As2AuMnSr (I-4m2) by DFT (r2SCAN) => electronic density of states near the Fermi level (within about 0.2 eV) 0.255 states/eV per atom, spin polarization near the Fermi level 59.43 %, largest atomic spin magnetic moment 4.086 μ_B
scandium niobate (ScNbO4) (Cmmm) by MACE-MPA-0 (machine-learned potential) => volume per atom 12.3 A^3/atom
Se4SnV, atomically thin sheet, -2% in-plane uniaxial strain perpendicular to the shortest lattice vector by DFT (PBE) => vacuum work function 5.31 eV
Fe3O10P2 (C2/m), +1% axial strain in the [100] direction by DFT (PBE) => net magnetization 0.79 Bohr magnetons per atom